Computed values

ordered Sn0.5Si0.5O2 (P2_1, #4), -0.75% uniaxial strain parallel to [001] / PBEsol (remark: doubtful) / harmonic mean of the directional hole effective masses 5.774 m₀